DFT results

compound, symmetry, system, method, remark, result
reaction Co(cyclo[CCHCHCHCH])(Cp)* → Co(Cp)* + cyclo[CCHCHCHCH]* on Al/Co-terminated CoAl(110), -, -, harmonic transition-state theory on optB88-vdW//rev-vdW-DF2, "the same calculation in rev-vdW-DF2 missed its lab check on barriers; an adsorbate's ring lies on the surface, and has nearly left its metal; the program warned about an electronic state", lg(k_fwd/s⁻¹) at 200 °C 4.7; lg(k_fwd/s⁻¹) at 300 °C 6.3; lg(k_fwd/s⁻¹) at 400 °C 7.3
amorphous SiO2 with 4.1 OH per nm², -, "band of the Hf-N stretch of N bonded to two C and Hf (mixed with the N-C stretch of CH3 bonded to N; the lower in wavenumber of 2 such; one mode per cell) at the reacting site before the step O-H* + (O)2Hf(NEtMe)2* → (O)3Hf(NEtMe)* + HNEtMe (earlier: Hf(NEtMe)4 binds at O-H and loses NEtMe as HNEtMe, then the grafted group loses NEtMe as HNEtMe to another O-H), 1.5 nm² cell", r2SCAN+rVV10, "not checked against measurements; one small patch, and a learned potential made the glass", I_IR per cell (E ⊥ surface) 11 km/mol
Hf_i in amorphous Ni60Nb40, -, "relaxed from the largest voids, mean over sites", PBEsol on r2SCAN geometries, the same calculation in r2SCAN missed its lab check; a learned potential made the glass; single hops understate the barrier to diffusion, lowest single-hop migration barrier 1.95 eV
GeSe in non-crystalline form, -, "reaction Ge-Ge + HF → Ge-F + H-Ge of one molecule with one Ge-Ge bond, at one 2.5 Å bond picked for a low product, with the attacked Ge bonded to 3 Se and 1 Ge, and the leaving Ge to 4 Ge at angles of 82°, 107° and 112° to the bond, with the molecule beside it, before it reacts", r2SCAN+rVV10, a learned potential made the glass, distance of the leaving Ge from the Ge under attack 2.48 Å; Ge(attacked)–F(molecule) distance 2.91 Å; internuclear distance r from the transferred H to the F of the attacking molecule 0.98 Å; Ge(leaving)–H(transferred) distance 3.00 Å
single Sn adatom on one-layer WSe2, -, -, rev-vdW-DF2, the same calculation in r2SCAN+rVV10 missed its lab check on barriers, adatom migration barrier for hopping in the most favorable direction 0.263 eV
hydroxylated m-ZrO2(-111) at a bridging OH coverage of 4.5 nm⁻², -, "surface Zr atom (bonded to 6 O and H; 1.6 Å below the adsorbate-free surface's top heavy atom; one of 2 alike) beside intact adsorbed SiH4, coverage 0.75 per nm²", PBEsol ΔSCF on r2SCAN+rVV10 geometries, "its lab check passed, but had no case like this; its calibration, in a metal, may not carry over; a bond of the surface opens; less sure for a transition metal in a compound", "Zr 3d5/2 binding energy (referenced to the vacuum level of the adsorbate-free surface, calibrated to one measured line) 185.73 eV"
ferroelectric orthorhombic HfO2, -, "N_O, on the O site with 4 Hf neighbours at a mean 2.18 Å, net spin 0 μB at charge +5 and 1 μB at charge +4, in a metastable form at charge +4", r2SCAN meta-GGA, "it has rearranged away from the named sites; one charge is never the lowest (negative U); an unsure charge correction; the carrier changes its orbital on the way; one vibration describes it poorly; a lower structure may be missing; from an extrapolated curve; such barriers missed their lab check, and real ones can be far lower", "classical thermal barrier for electron capture from the 1D configuration-coordinate model, starting charge state +5 0.01 eV"
Mn_i in amorphous Si3N4, -, "charge 0, mean over cells' lowest sites", DD-PBE0 on r2SCAN geometries, not checked against measurements; a learned potential made the glass; the guest binds to a flaw of the glass in some cells; this method may prefer other sites, formation energy with μ_Mn set to the energy of an isolated Mn atom -2.65 eV
adsorbate-free Ge(100) with buckled Ge-Ge dimers in a p(2×2) arrangement, -, "surface Ge atom (bonded to 3 Ge, and to Cl of the adsorbate; 0.5 Å below the adsorbate-free surface's top heavy atom) beside reacted SiH3Cl (split into SiH3 (on Ge) and Cl (on Ge)), coverage 0.78 per nm²", r2SCAN ΔSCF on r2SCAN+rVV10 geometries, "its lab check passed, but had no case like this; a 3p hole stands in for the 3d one; other products may be lower", "Ge 3d5/2 binding energy (referenced to the vacuum level of the adsorbate-free surface, calibrated to one measured line) 34.25 eV; germanium 3d5/2 core-electron binding energy shift (ΔCEBE) from the same level in the substrate 0.45 eV; initial-state part of BE(Ge 3d5/2) − BE(substrate Ge 3d5/2) 0.24 eV; final-state (screening) contribution to the Ge 3d5/2 binding energy shift from the substrate line 0.21 eV"
"amorphous mixed oxide of indium, gallium and zinc in the atomic proportions 1:1:4", -, "Zn atom (bonded to 4 O; 3.74 Å from the defect) at an O vacancy (charge 0; the missing O was bonded to 4 Zn; nearest metals Zn at 1.6 Å, Zn at 1.7 Å, Zn at 1.8 Å, Zn at 1.8 Å and Ga at 3.5 Å)", HSE06 on r2SCAN geometries, such values missed their lab check; a learned potential made the glass, C_Q (e²qQ/h) of ⁶⁷Zn -16.9 MHz
"(OH + H)/AlN(10-10) at full coverage (one OH atop each surface Al, one H atop each surface N)", -, "band of the bend of OH bonded to Al (mixed with the Al-O stretch of OH bonded to Al; one mode per cell) at the reacting site after the step O-H* + SiMe3(NMe2) → O-SiMe3* + HNMe2, 0.9 nm² cell", rev-vdW-DF2, the product may have lower forms, harmonic frequency 713 cm-1
reaction MoH2Cp2* → MoH2(Cp)* + (Cp)* on Si-terminated tetragonal MoSi2(112) precovered with 7.3 H per nm², -, 1.65 nm² cell, harmonic transition-state theory on optB88-vdW//rev-vdW-DF2, "the same calculation in rev-vdW-DF2 missed its lab check on clean surfaces' barriers; the surface itself rearranges; the layer rearranges into a higher form than its reference, and a lower one may exist; DFT didn't follow the whole path; may be too fast, as any rise to the separated fragments isn't counted", "lg(k_fwd/s⁻¹) at 200 °C -11.3; lg(k_fwd/s⁻¹) at 300 °C -7.2; lg(k_fwd/s⁻¹) at 400 °C -4.3; log10 of the reactive sticking coefficient at 300 °C, neglecting site blocking by the layer -12.4"
Al(C2H5)3 adsorbed on Al/Sc-terminated Al3Sc(111) precovered with 6.9 Br per nm², -, 1.16 nm² cell, RPBE//rev-vdW-DF2, the same calculation in rev-vdW-DF2 missed its lab check on clean surfaces, binding energy to the surface (negative if bound) 0.36 eV
"the aqueous cleavage of the Zn-O bond of Zn(OH)(H2O)2-OIn(OH)2(H2O) (a cluster model of an oxide of In, Ga, Zn or Sn, such as IGZO or ITO) by HCl", -, "3 further explicit waters, etchant at 1 mol/L, its parts already together, a path on which the metal first binds the new group", ωB97M-V/SMD//B3LYP-D4, "this method missed its lab check; includes the metal's uptake of water; the metal may hold too few waters; forms with a further bridge, which can be much lower, were left out", "ΔG(separated reactants → reactant complex) at 25 °C -79.9 kJ mol⁻¹; activation free energy from the separated reactants to the first transition state (Zn–Cl bond formation) at 25 °C -65.5 kJ mol⁻¹; free energy at 25 °C of the intermediate with the bond unbroken and a new non-aqua ligand on the metal centre, relative to the isolated reactants -100.8 kJ mol⁻¹; Gibbs energy of the second transition state relative to the separated reactants, Zn–O forms and Zn–O breaks, 25 °C -59.5 kJ mol⁻¹; relative Gibbs energy of the post-reaction complex (25 °C, separated reactants as zero) -81.8 kJ mol⁻¹"
β-Ga2O3, C2/m, "Li_Ga-F_O associate, charge +2, spin 3/2, on the Ga site with 4 O at a mean 1.84 Å and the O site with 4 Ga at a mean 2.01 Å, about Cs symmetry, nucleus: Ga with 4 O at 1.82 to 1.89 Å, 3.55 Å from the atom with the most spin, mean of 2 alike", r2SCAN on HSE06 geometries, the ground state is unsure; the isotropic part lacks core polarization; in a test radical the isotropic part was over 25% off the all-electron value, "⁶⁹Ga isotropic hyperfine coupling -26.3 MHz; b(⁶⁹Ga) (axial hf term, A∥ = a + 2b) 0.44 MHz"
one N atom on free-standing graphene with a six-atom hole (one ring) whose 6 rim atoms each carry one H, -, -, rev-vdW-DF2 on r2SCAN+rVV10 geometries, barely checked against measurements; a lower state that displaces an atom of the sheet isn't counted, "binding energy E_b at the lowest-energy site (with respect to the isolated atom, positive for binding) 1.82 eV; adsorption energy vs ½ N2 at the lowest-energy site 3.29 eV; deepest-site energy referenced to an adatom on the defect-free sheet -1.04 eV"